At the r²SCAN+rVV10 level, the (100) surface of α-PbO2-type (Pbcn) GeO2 (clean, best (lowest-energy) termination found) (remark: not checked against measurements) shows an excess surface energy of 2.10 J/m2.